DFT results

[rev-vdW-DF2] AlCpI2 adsorbed on Al/Ir-terminated IrAl(110) (remark: some starts fell apart, so it may be short-lived): minimum adsorbate–surface Al–Ir distance = 2.44 angstrom, d_min(Al_ads-Al_surf) = 2.71 angstrom, minimum adsorbate–surface C–Ir distance = 2.21 angstrom, minimum adsorbate–surface C–Al distance = 2.43 angstrom, minimum adsorbate–surface I–Ir distance = 2.79 angstrom, max. C-C bond length (adsorbate) = 1.53 angstrom
[vdW-DF2] AlCl3 adsorbed on bare Ir(111), coverage 0.98 per nm², intact: shortest Al-Ir bond length between adsorbate and surface = 2.50 angstrom